DFT results

ordered Hf0.25Zr0.75O2 [Immm] by DFT (PBE) => formation energy -3.4 eV atom⁻¹
LaYO3 [P3m1] by DFT (PBEsol) => formation energy -3.6 eV atom⁻¹
Cd5S4Se [I4/mmm] by revTPSS (remark: doubtful: it includes the strain energy of another functional's geometry) => formation energy -0.5 eV atom⁻¹
trigonal GeSb2Te4 by PET-MAD-S 1.6 (machine-learned potential) (remark: doubtful: it includes the strain energy of another functional's geometry) => formation energy 0.0 eV atom⁻¹; vs measured: formation enthalpy -79.14 kJ/mol, or -0.1172 eV/atom (layered tetradymite-like, 298 K, silver-saturated, extrapolated from 455-505 K, EMF of galvanic cells)